Calculated properties

According to ωB97X-D3(BJ), the pre-reaction complex of the gas-phase ligand exchange HfH₃I + AlH₃ → HfH₄ + AlH₂I (singlet state) has a Hf-I distance (bond that the reaction breaks) of 2.67 Å, a Hf-I Mayer bond order (bond that the reaction breaks) of 1.14, a Al-H distance (bond that the reaction breaks) of 1.68 Å, a Al-H Mayer bond order (bond that the reaction breaks) of 0.58, a Hf-H distance (bond that the reaction forms) of 2.07 Å and a Hf-H Mayer bond order (bond that the reaction forms) of 0.38.